Simulation summary

theta-CuGa$_{2}$, (001) face, 5.8 Å film by DFT-r2SCAN → density of electronic states g(E) within roughly 0.2 eV on either side of the Fermi level 0.473 states/eV per atom
Au4 Mg2 Pd1 Zn1 (P4/mmm), neutral antisite palladium on the gold sublattice, 32-atom cell, from the pure elements by DFT-r2SCAN (remark: doubtful) → defect formation enthalpy ΔH$_{f}$ -0.30 eV